Within revTPSS, lead zirconium oxide (PbZrO$_3$) (space group R$\bar{3}$c) is found to have a strong-absorption edge at α = 10 × 10⁴ cm⁻¹ of 3.210 eV, a reflectance at 589 nm of 21.80 %, an index of refraction n for 589 nm light of 2.752, an extinction coefficient at 589 nm of 0.000, an index of refraction n for 193 nm light of 2.483 and an extinction coefficient at 193 nm of 2.058. Measurements on PbZrO3 (Pbam) find a refractive index of 2.2 (at 589 nm, greatest principal value).

Co2 Ge1 Si1 Ta2 (space group Pmc2$_1$) was studied in MACE-MPA-0 (machine-learned potential), where its lowest optical phonon frequency at Γ (imaginary shown as negative) equals 97.57 cm-1.

Pt1 Rh2 Sr2 (space group Immm) was studied in r2SCAN, where its ρ$_{calc}$ equals 8.482 g/cm³, its average nearest-neighbor distance equals 2.795 Å, its lattice parameter a equals 4.669 Å, its b equals 5.139 Å, its lattice parameter c equals 9.402 Å and its Pt-site bond length averaged over the 4 nearest neighbours equals 2.680 Å.

AsCl3 (space group R-3) was studied in PET-MAD-S 1.6+D3(BJ) (machine-learned potential), where its cell volume per atom equals 30.4 Å³/atom.

Within r2SCAN, L12 PtCu$_3$ is found to have a lattice parameter a of 3.685 Å, a ρ$_{calc}$ of 12.80 g/cm³, an average nearest-neighbor distance of 2.605 Å, a minimum first-shell distance around Cu of 2.605 Å and a maximum first-shell bond length around copper of 2.605 Å. In experiments on it, a = 3.682 Å (ordered Cu3Au type).

Within SevenNet-l3i5 (machine-learned potential), Be1 Cu2 Pb1 Se4 (space group Ama2) (+4.5% shear strain between [010] and [001]) is found to have a strain-induced change in total energy of 2.346 meV atom⁻¹ and a shear stress component of 0.723 GPa.

Within r2SCAN, VTi5C6 (space group C2/m) (+1.5% biaxial strain in the (100) plane) is found to have a N(E) within ~0.4 eV of E$_F$ of 0.246 states/eV per atom, a strain-induced change in total energy of 8.034 meV atom⁻¹ and a half-trace of the in-plane stress tensor (compression negative) of 8.658 GPa.

Within BLYP, Bi1 In2 Sr2 (space group Cmmm) is found to have an E$_f$ of -0.61 eV atom⁻¹.

Within DD-r2SCANH, C$_{28}$H$_{20}$N$_2$O$_2$S$_2$ (space group P2$_1$/c) (at 0.5 GPa) is found to have a calculated minimum vertical band gap of 2.733 eV.

Pt5 Zn3 (space group Cmmm) (+2% uniaxial strain along [001], other dimensions held) was studied in MACE-MPA-0 (machine-learned potential), where its strain-induced change in total energy equals 4.495 meV atom⁻¹ and its stress along the uniaxial loading direction (positive for tension) equals 4.755 GPa.

S3 Se5 Ti4 (space group Pm) was studied in rev-vdW-DF2 (remark: doubtful: it includes the strain energy of another functional's geometry), where its E$_f$ equals -1.26 eV atom⁻¹.

Within PBEsol, Fe1 Li1 S2 (space group I4$_1$/amd) is found to have an E$_f$ of -0.66 eV atom⁻¹.